Simulation summary

compound	case	method	remark	q_stable at E_F = E_VBM of orthorhombic HfO2 [e]	stable charge q for E_F at the CBM of orthorhombic HfO2 [e]
interstitial H near the interface of orthorhombic HfO2(100) on amorphous SiO2	3.5 Å into the orthorhombic HfO2 from interface 1, bonded to 1 O at charge +1, bonded to 3 Hf at charge -1	r2SCAN meta-GGA	one site in one model; shallow levels aren't counted	1	-1